Ta₃S₄ (space group P6₃/m)
functional: r²SCAN, from the optical spectrum
Drude plasma frequency: 2.01 eV

Tb8P2Se7 (space group P-31m)
functional: r²SCAN, from the optical spectrum
Drude plasma frequency: 3.62 eV

Zr₃S₄ (space group Cmmm)
functional: r²SCAN, from the optical spectrum
Drude plasma frequency: 5.10 eV

Mg₁₀Ti₄TaCO₉N₅ (space group P3m1)
functional: r²SCAN, from the optical spectrum
Drude plasma frequency: 2.72 eV

IrPt₂ (space group P6₃/mmc)
functional: r²SCAN, from the optical spectrum
Drude plasma frequency: 6.76 eV

Cu₄ZnS₅ (space group P3m1)
functional: r²SCAN, from the optical spectrum
Drude plasma frequency: 3.00 eV

Ca₄TlPb₃ (space group P4/mmm)
functional: r²SCAN, from the optical spectrum
Drude plasma frequency: 6.39 eV

cubic perovskite SrCoO3 (space group Pm-3m)
functional: r²SCAN, from the optical spectrum
Drude plasma frequency: 4.52 eV